Calculated properties

* low-density a-SiO₂ with one extra Al atom, charge state q = +2, electron chemical potential at midgap, average over the cells' most stable sites: PBEsol on r²SCAN geometries (remark: not checked against measurements; the glass is a bond-switching model; charge or spin leaves the guest in some cells) formation energy in the Al-rich limit (bulk Al reference) 3.11 eV, formation energy with μ_Al set to the energy of an isolated Al atom -0.70 eV
* added Au atom in a-Cu₅₀Ta₅₀, inserted into the largest voids, then relaxed, average over sites: PBEsol on r²SCAN geometries (remark: not checked against measurements; a learned potential made the glass) formation energy in the Au-rich limit (bulk Au reference) 0.22 eV, solution energy at the easiest hop's saddle against bulk Au 1.58 eV